First-principles data

Task: estimate the r2SCAN+rVV10 result for the reaction O-H* + Ru(EtCp)2 → O-Ru(EtCp)* + EtCpH (Ru(EtCp)2 = bis(ethylcyclopentadienyl)ruthenium) at a full inhibitor layer of pivalic acid (bound by tBuCOOH + OH* → C5H9O2* + H2O; 0.7 per nm²) on methylated amorphous SiO2 with 2.8 Si-CH3/nm² and 1.4 OH/nm² (model of SiOCH) (1.45 nm² of surface per supercell) (remark: not checked against measurements; one patch of a glass that a learned potential made; the slab may have a lower form).
Answer: transition-state energy (relative to the separated reactants) 1.80 eV, activation barrier (from the adsorbed state) 2.54 eV, shift of the transition-state energy by the inhibitor (inhibited less uninhibited surface, each at its best site) 0.61 eV, reaction energy (from the separated reactants to the adsorbed products) 0.98 eV and reaction energy (from the separated reactants to the separated products) 2.40 eV

Task: estimate the optB88-vdW//r2SCAN+rVV10 result for the reaction Mo(CO)6 → Mo(CO)5* + CO* at a full inhibitor layer of 1-hexyne (bound by BuCCH → C6H9* + ½ H2; 5.4 per nm²), less one molecule per cell, on bare W(110) (1.48 nm² cell) (remark: not checked against measurements; a structure isn't fully relaxed; other bonds change too; the top may be a constrained point on the way into the layer; the true top may be higher).
Answer: transition-state energy (relative to the separated reactants) 1.78 eV and shift of the transition-state energy by the inhibitor (inhibited less uninhibited surface, each at its best site) 6.28 eV